PbO2 (lead(IV) oxide) (P4/nmm, #129)
functional: HSE06 hybrid DFT
computed least direct gap: 1.98 eV

Ba2TiSnO6 (Fm-3m, #225)
functional: r2SCAN meta-GGA
volume: 13.4 Å³ per atom

SrBi2O6(0001) (P-31m, #162)
functional: HSE06, as a correction to r2SCAN+rVV10
remark: about 1.9 eV more on a face of like energy
ionisation energy by HSE06: 6.56 eV
electron affinity by HSE06 at the most stable face: 3.76 eV

Sc2Re3Os(10-11) (P63/mmc, #194)
functional: r2SCAN meta-GGA
surface energy: 2.74 J/m²

Tl3AgI4 (Pmmn), (122) surface
functional: r2SCAN+rVV10
surface energy: 0.26 J/m²

CoIr2 (P-3m1, #164)
functional: r2SCAN meta-GGA
shear modulus: 178 GPa
Young's modulus: 448 GPa

ScI2 (scandium(II) iodide) (P-3m1, #164)
functional: r2SCAN+D4
shear modulus: 9 GPa
Young's modulus: 23 GPa

NaSrCaHf2TaO9 (Pnma, #62)
functional: HSE06 hybrid DFT
computed least direct gap: 5.23 eV
density: 7.23 g/cm³
energy above competing phases: 17 meV/atom